Sn2SeTe(11-20) slab [R-3m], 4.4 Å thin film by LDA → electron affinity 4.04 eV
α-cristobalite SiO2 [P41212], (100) surface, 7.6 Å film by MS2 → electron affinity 1.96 eV; vs expt.: SiO2 (amorphous): electron affinity 0.9 eV (300 K, approximate)
GaAl4P5(100) slab [I-4], 13.1 Å thin film by HSE06@PBE → electron affinity 4.48 eV
AlAs, (10-10) film, about 14 Å thick, with N for the outermost As by HSE06 → electron affinity 3.58 eV
W2Mo2Se7Te [Pm], two-dimensional structure, 1 layer thick by PBE+D3(BJ) (remark: doubtful) → electron affinity 3.76 eV
wurtzite aluminium phosphide(10-10) slab [P63mc], 13.4 Å thin film by r2SCAN+D3(BJ) → electron affinity 3.82 eV
wurtzite aluminium nitride(10-10) slab, 8.1 Å thin film by RPBE → electron affinity 2.93 eV; vs expt.: AlN (P63mc): electron affinity 1.9 eV
GeSiO4 [Cmmm], (010) surface, 6.2 Å film by vdW-DF-cx → electron affinity 5.94 eV
Ge2SSe, neutral Vac_Se defect in a sheet, 32 atoms/cell by revPBE (remark: doubtful) → electron affinity 3.42 eV
InGaSSe [P3m1], sheet, 4 layers by LDA (remark: doubtful) → electron affinity 5.55 eV
orthorhombic BaI2 [Pnma], (010) surface, 10.9 Å film by PBE → electron affinity 2.56 eV
rock-salt zinc(II) oxide(001) slab, 6.4 Å thin film by PBE0@PBE → electron affinity 3.64 eV; vs expt.: ZnO (wurtzite, P63mc): electron affinity 4.35 eV
CdZn3S4, thin film exposing the (11-20) face, thickness ≈ 8 Å, indices referred to the ordered cell, Te substituted for the outermost S by revPBE → electron affinity 3.57 eV
Bi2Se2Te, two-dimensional structure by SCAN → electron affinity 4.96 eV
GeSc2SeTe3(100) slab [Imm2], 8.7 Å thin film by PBE → electron affinity 4.17 eV
YSc2In2N5(010) slab [Imm2], 6.9 Å thin film by LDA → electron affinity 3.38 eV
β-Si3N4 [P63/m], (0001) surface, 4.4 Å film by PBE → electron affinity 4.57 eV; vs expt.: Si3N4 (amorphous): electron affinity 2.1 eV
GaSe (gallium(II) selenide), two-dimensional structure by PBEsol → electron affinity 3.75 eV
HfZrO4 (hafnium zirconate) [P21/c], (010)-oriented surface, 4.8 Å thin film by HSE06@PBE → electron affinity 2.75 eV
BiSbTe3 [Cm], sheet, 1 layer by LDA (remark: doubtful) → electron affinity 3.81 eV
CdSiAs2 (cadmium silicon diarsenide), thin film exposing the (11-20) face, thickness ≈ 8 Å, indices referred to the ordered cell, P substituted for the outermost As by PW91 → electron affinity 4.55 eV
anhydrite (calcium sulphate), (001)-oriented surface, 10.5 Å thin film by LDA → electron affinity 1.89 eV
PtSSe [P-3m1], two-dimensional structure, 2L by revPBE → electron affinity 4.16 eV
LiCoF4 [P21/c], (010) surface, 7.2 Å film by HSE06 (remark: not the ground state) → electron affinity 6.62 eV
wurtzite boron nitride(10-10) slab, 8.8 Å thin film by HSE06 → electron affinity 1.99 eV; vs expt.: BN (cubic, F-43m): electron affinity -0.3 eV
α-PbO2-type GeO2 [Pbcn], (100) surface, 8.6 Å film by HSE06@PBE → electron affinity 6.16 eV
Sb2Se3 (antimony(III) selenide) [Pnma], two-dimensional structure, 2L by LDA → electron affinity 4.45 eV; vs expt.: Sb2Se3 (Pnma): electron affinity 4.15 eV
BaCdAsF(100) slab [P4/nmm], 8.8 Å thin film by r2SCAN → electron affinity 2.33 eV
orthorhombic KCNS(010) slab, 16.4 Å thin film by PBE → electron affinity 1.76 eV
CaF2, (111) film, about 9 Å thick, with Br for the outermost F by PBEsol → electron affinity 3.14 eV
K2TiF6 [P-3m1], (10-10) surface, 20.2 Å film by PBE → electron affinity 2.63 eV
GaBAs2 [R3m], (11-20) surface, 11.2 Å film by HSE06@PBE → electron affinity 4.08 eV